molybdenum disilicide (MoSi2) [I4/mmm, no. 139], free-standing 2.94 nm thick (110) film, 13 atomic layers, with 5.6 N atoms/nm² adsorbed in an ordered layer on the top face by DFT (r2SCAN) (remark: not checked against measurements) => E_ads per N atom (vs. ½ N2, negative = exothermic, ZPE excluded) -0.62 eV